Mg₂CdZnO₄ (magnesium cadmium zinc oxide) [P3m1, no. 156] | PBEsol | computed widest gap near the Fermi level: 0.947 eV | computed gap between filled and empty levels: 0.947 eV
Ti2NbCN2 [Immm] | PBEsol | lattice constant a: 3.030 Å | lattice constant b: 4.297 Å | lattice constant c: 9.130 Å
HfSnO₄ (hafnium tin oxide) [P2₁/m, no. 11] | PBE | energy of formation: -2.51 eV/atom
MoCrB2 [I41md], (110) surface, 5.4 Å film | PBE (remark: doubtful) | work function: 4.82 eV